DFT results

Ba2S4Ta (I4/mmm, No. 139) | r2SCAN+rVV10 | width of the clear window above the lowest plasmon 0.85 eV | width of the hyperbolic range of photon energy 0.31 eV | chroma C* 11 | lightness L* 59 | redness a* -4 | yellowness b* -10
Y2IrBr2 (P63/mmc) | r2SCAN meta-GGA | width of the clear window above the lowest plasmon 0.20 eV | width of the hyperbolic range of photon energy 0.50 eV | chroma C* 15 | lightness L* 61 | redness a* -15 | yellowness b* -1
Ba8Ge (Fm-3m, No. 225) | r2SCAN meta-GGA | width of the clear window above the lowest plasmon 0.00 eV | width of the hyperbolic range of photon energy 0.00 eV | chroma C* 8 | lightness L* 76 | redness a* -5 | yellowness b* -6
AgCl5Ga (C2, No. 5) | r2SCAN+rVV10 | width of the clear window above the lowest plasmon 2.46 eV | width of the hyperbolic range of photon energy 1.77 eV | chroma C* 22 | lightness L* 47 | redness a* 15 | yellowness b* 16
B2KP2 (Pmc21, No. 26) | r2SCAN meta-GGA | width of the clear window above the lowest plasmon 0.67 eV | width of the hyperbolic range of photon energy 1.59 eV | chroma C* 55 | lightness L* 54 | redness a* 45 | yellowness b* 30
F6Hg3W (P-31m, No. 162) | r2SCAN meta-GGA | width of the clear window above the lowest plasmon 1.52 eV | width of the hyperbolic range of photon energy 0.42 eV | chroma C* 7 | lightness L* 72 | redness a* 0.00 | yellowness b* 7
NaSn2 (P6/mmm, No. 191) | r2SCAN meta-GGA | width of the clear window above the lowest plasmon 0.10 eV | width of the hyperbolic range of photon energy 0.02 eV | chroma C* 1 | lightness L* 90 | redness a* -1 | yellowness b* 1
C2Th (I4/mmm, No. 139) | r2SCAN meta-GGA | width of the clear window above the lowest plasmon 0.06 eV | width of the hyperbolic range of photon energy 0.00 eV | chroma C* 27 | lightness L* 91 | redness a* 3 | yellowness b* 26
CuI4K (Cm, No. 8) | r2SCAN+rVV10 | width of the clear window above the lowest plasmon 0.80 eV | width of the hyperbolic range of photon energy 3.37 eV | chroma C* 0.00 | lightness L* 66 | redness a* 0.00 | yellowness b* 0.00
BiI2NaSr (P4/nmm, No. 129) | r2SCAN meta-GGA | width of the clear window above the lowest plasmon 0.49 eV | width of the hyperbolic range of photon energy 1.85 eV | chroma C* 51 | lightness L* 58 | redness a* 40 | yellowness b* 31
As2BeNa (P4/nmm, No. 129) | r2SCAN+rVV10 | width of the clear window above the lowest plasmon 0.26 eV | width of the hyperbolic range of photon energy 1.55 eV | chroma C* 3 | lightness L* 84 | redness a* -2 | yellowness b* 3
Ba2BiO6Sn (Fm-3m, No. 225) | r2SCAN meta-GGA | width of the clear window above the lowest plasmon 1.66 eV | width of the hyperbolic range of photon energy 0.00 eV | chroma C* 6 | lightness L* 40 | redness a* 0.00 | yellowness b* -6
N3O3Sr2W2 (R-3m, No. 166) | r2SCAN meta-GGA | width of the clear window above the lowest plasmon 0.05 eV | width of the hyperbolic range of photon energy 0.00 eV | chroma C* 7 | lightness L* 54 | redness a* -1 | yellowness b* -7
HgI4 (C222) | r2SCAN+rVV10 | width of the clear window above the lowest plasmon 0.00 eV | width of the hyperbolic range of photon energy 1.90 eV | chroma C* 17 | lightness L* 59 | redness a* 10 | yellowness b* 14
LiMgPd2Sb2 (P-4m2, No. 115) | r2SCAN meta-GGA | width of the clear window above the lowest plasmon 0.00 eV | width of the hyperbolic range of photon energy 0.00 eV | chroma C* 74 | lightness L* 86 | redness a* -2 | yellowness b* 74
GeNa (P4/mmm, No. 123) | r2SCAN meta-GGA | width of the clear window above the lowest plasmon 0.03 eV | width of the hyperbolic range of photon energy 1.68 eV | chroma C* 3 | lightness L* 86 | redness a* 0.00 | yellowness b* -3